Crystal, Symmetry, System, Functional, Remark, Result
InAl2BO6, Pnma, -, r2SCAN, -, density 4.91 g/cm³; energy above competing phases 56 meV/atom; cohesive energy 6.02 eV/atom
orthorhombic W5Re2C7, Amm2, -, r2SCAN, -, bulk modulus 415 GPa
Hf4ZnC3Te, P21/m, -, r2SCAN, -, shear modulus 87 GPa; Young's modulus 218 GPa
Tl3InZr2O10, P-1, -, r2SCAN, -, bulk modulus 146 GPa
TaP, I41md, (107) surface, r2SCAN, -, surface energy 2.6 J/m²
orthorhombic CsTa28Nb16Bi8, Amm2, -, r2SCAN, -, calculated band gap 0.0 eV
LaSiO3, P21/c, (010) surface, r2SCAN, -, surface energy 0.7 J/m²
AgCu2O4, C2/m, (100) surface, r2SCAN, -, surface energy 0.3 J/m²
rhombohedral NaTi2(AsO4)3, R-3, -, r2SCAN, -, net moment 0.0 μB per atom
orthorhombic TbSnGe, Cmcm, (010)-oriented surface, r2SCAN, -, adsorption energy of whole H2 in r2SCAN -0.16 eV
tetragonal CuNiO2, I4_1/amd, -, r2SCAN+U, -, shear modulus 84 GPa; Young's modulus 218 GPa
monoclinic LuBiO4, P2_1/c, -, HSE06+D3, -, volume 13 Å³ per atom
cubic Ni2In2O7, Fd-3m, "(331)-oriented surface, spin-restricted", r2SCAN, may be polar, surface energy 1.7 J/m²
Ca6HfO8, Fmmm, (102) surface, r2SCAN, -, ionization potential 4.5 eV
Ba2HfTaO6, P-3m1, (10-12) surface, r2SCAN, -, work function 1.7 eV
hexagonal BaNb2WO6, P-62m, (0001)-oriented surface, r2SCAN, -, surface energy 1.0 J/m²